1. LaRu3Si2 in P6/mmm, -2.4% biaxial strain in the (0001) plane: LAK (remark: doubtful) density of states within about 0.2 eV of the Fermi energy 0.844 states/eV per atom
2. cesium gold chloride CsAu$_2$Cl$_3$ in No. 63: DFT (PBE) density ρ 5.240 g/cm³, average nearest-neighbor distance ⟨d$_{NN}$⟩ 2.704 angstrom, unit cell dimension a 10.25 angstrom, cell length b 13.79 angstrom, lattice constant c 5.675 angstrom, average distance from the Cl site to the atoms in its nearest-neighbour shell 2.814 angstrom
3. BiCl$_3$ (bismuth(III) chloride), isolated sheet: DFT (PBE) calculated direct gap E$_g$,dir 3.483 eV
4. As$_2$S$_3$ (arsenious sulfide), isolated sheet, -2% uniaxial strain in its plane, at right angles to a shortest lattice vector: DFT (PBEsol) (remark: without LO-TO splitting) ω$_{max}$(Γ) 399 cm⁻¹
5. orthorhombic tridymite (silicon(IV) oxide) in No. 20, -1.5% uniaxial strain along [010]: non-SCC DFTB (tight binding) ΔE vs. the undeformed cell 0.661 meV per atom, σ (uniaxial, tension positive) -0.959 GPa
6. CGeTa$_2$ in No. 166: DFT (PBEsol) density of states within about 0.2 eV of the Fermi energy 0.571 states/eV per atom, average electron speed at the Fermi level 5.733 10⁵ m/s
7. cesium cobalt gallium oxide Cs$_2$Co$_2$Ga$_2$O$_7$ in No. 12: PBE+U unit cell dimension a 10.43 angstrom, cell length b 6.033 angstrom, lattice constant c 9.688 angstrom, conventional unit-cell parameter β 90.10 deg
8. Hf$_3$Se$_8$Ta$_2$Te$_2$ in No. 156: DFT (LDA) density of states within about 0.4 eV of the Fermi energy 0.397 states/eV per atom
9. Rb2SrSnIBr5 in Pmmm, at 2 GPa: DFT (PBEsol) V/N 38 Å³ per atom
10. hafnium niobium selenide HfNbSe$_4$, isolated sheet, on the lattice of HfVSe4: DFT (r2SCAN) workfunction 5.1 eV
11. hafnium vanadium nitride HfVN$_2$ in No. 123: DFT (PBE) (remark: not the ground state) total magnetic moment per atom 0.4 μB per atom
12. Cu2NiSn in Pm, +1% uniaxial strain along [100], other dimensions held: DFT (PBEsol) average nearest-neighbor distance ⟨d$_{NN}$⟩ 2.585 angstrom, shortest center-to-vertex distance in the Cu coordination polyhedron 2.545 angstrom, longest Cu–X distance (X = first-shell neighbor) 2.894 angstrom
13. CSnZr$_2$ MAX phase, +1.5% biaxial strain in the (0001) plane, other dimensions held: DFT (r2SCAN) average nearest-neighbor distance ⟨d$_{NN}$⟩ 2.533 angstrom, shortest center-to-vertex distance in the C coordination polyhedron 2.335 angstrom, longest C–X distance (X = first-shell neighbor) 2.335 angstrom
14. titanium tantalum aluminum carbide Ti$_3$Ta$_3$Al$_2$C$_4$ in No. 164, +1.6% biaxial strain in the (11-20) plane, other dimensions held: MACE-MPA-0 (machine-learned potential) ΔE vs. the undeformed cell 8.742 meV per atom, average of the two in-plane principal stresses (tension taken as positive) 6.502 GPa
15. SrGe2Si2 in P-3m1: MACE-MPA-0 (machine-learned potential) V/N 23 Å³ per atom
16. VCl$_2$ (vanadous chloride) in No. 12: PBE+D3(BJ) unit cell dimension a 5.826 angstrom, cell length b 3.581 angstrom, lattice constant c 5.826 angstrom, density ρ 3.331 g/cm³, average nearest-neighbor distance ⟨d$_{NN}$⟩ 2.447 angstrom, conventional unit-cell parameter β 92.18 deg; vs experimental value: VCl2 (P-3m1): density = 3.09 g/cm³ (293 K)
17. Al$_3$B$_5$Si in No. 38: DFT (PBE) E$_f$ 0.2 eV atom⁻¹
18. B$_2$CaNi$_2$O$_6$ in No. 121: PBE+U V/N 12 Å³ per atom
19. AsNa$_3$Te$_4$ in No. 114: SevenNet-l3i5 (machine-learned potential) E$_f$ -0.5 eV atom⁻¹
20. ordered In$_{0.5}$Ga$_{0.5}$Bi in No. 115: revPBE (remark: doubtful) density of states within about 0.2 eV of the Fermi energy 0.099 states/eV per atom
21. indium copper oxide InCu$_3$O$_2$ in No. 166: MACE-MPA-0 (machine-learned potential) (remark: doubtful: it relaxed to a cell whose proportions differ from the given one's by over 8%; without LO-TO splitting) ω$_{max}$(Γ) 610 cm⁻¹
22. ZrTi3Si3Ge in Pm, -2.25% biaxial strain in the (001) plane, other dimensions held: DFT (PBE) density of states within about 0.2 eV of the Fermi energy 0.299 states/eV per atom, ΔE vs. the undeformed cell 18.30 meV per atom, average of the two in-plane principal stresses (tension taken as positive) -8.412 GPa
23. tungsten arsenide WAs in No. 109: DFT (PBEsol) V/N 16 Å³ per atom
24. LiSbSe$_2$ in No. 156: DFT (PBEsol) minimum optical phonon frequency ω$_{min}$ at the Γ point (imaginary modes negative) 64.87 cm⁻¹
25. indium aluminum antimonide InAl$_6$Sb$_7$ in No. 160, on the lattice of InGa6Sb7: DFT (PBE) reciprocal of the direction-averaged inverse hole effective mass 0.179 m_e
26. strontium gallium zirconium oxide SrGa$_2$ZrO$_6$ in No. 155: DFT (PBEsol) V/N 11 Å³ per atom
27. magnesium cadmium zinc sulfide MgCdZnS$_3$ in No. 156: MACE-MPA-0 (machine-learned potential) elastic tensor component C$_{44}$ 27.96 GPa, Voigt-Reuss-Hill Poisson ratio ν$_{VRH}$ 0.363, longitudinal acoustic velocity (polycrystalline average) 4.729 km/s, v$_t$ (polycrystal) 2.191 km/s, θ$_D$ from elastic constants 278.2 K
28. AlGa$_3$P$_2$Sb$_2$ in No. 8: rev-vdW-DF2 V/N 24 Å³ per atom
29. tantalum vanadium oxide Ta$_3$VO$_{10}$ in No. 38, +1.6% biaxial strain in the (001) plane: DFT (PBEsol) V/N 17 Å³ per atom
30. C$_4$Mo$_3$Si$_2$Ta$_3$ in No. 156: DFT (PBEsol) V/N 12 Å³ per atom
31. tantalum vanadium sulfide TaVS$_5$ in No. 6: DFT (PBE) E$_f$ -0.5 eV atom⁻¹
32. TaNbN2 in P2/m: DFT (PBE) (remark: doubtful: it includes the strain energy of another functional's geometry) E$_f$ -0.9 eV atom⁻¹